Computed values

Calculations on an isolated 1.06 nm thick (110) slab of IrAl (Pm-3m) (5 atomic layers, with 7.9 Cl atoms/nm² adsorbed in an ordered layer on the top face) with r²SCAN (remark: this method missed its lab check on elements' work functions) yield a work function (mean of the top and bottom faces) of 5.17 eV.